Q: What does HSE06 at r2SCAN's lattice give for an O–Si defect pair (O_As–Si_As) in ZB GaAs (defect charge 0, Cs point symmetry)?
A: The mean distance from O to 3 Ga neighbours (for the defect's O, 64-site cell, one k-point) is 2.020 Å and the mean distance from Si to 4 Ga neighbours (for the defect's Si, 64-site cell, one k-point) is 2.373 Å.